Ca₂NiAu₃Ga₄ (space group P4̄m2), biaxially strained by +3.6% in the (100) plane, cell otherwise fixed by r2SCAN (remark: doubtful) => strain energy Es 28.86 meV/atom
Fe₃PtNi₄ (space group C2/m), -3% equibiaxial strain in (010) by r2SCAN => DOS near EF (about ±0.2 eV) 0.524 states/eV per atom, spin polarisation near the Fermi level -47.05 %, largest local magnetic moment (spin contribution) 3.017 Bohr magnetons
Mn₂V₂Cr₃Ru (space group Pmmm) by PBEsol+SOC (remark: doubtful) => DOS near EF (about ±0.2 eV) 0.824 states/eV per atom, largest local magnetic moment (spin contribution) 2.266 Bohr magnetons, largest magnitude of the atomic orbital moment μL 0.024 Bohr magnetons
Fe6BSi2 (space group P-62m) by r2SCAN => volume 10.7 Å^3/atom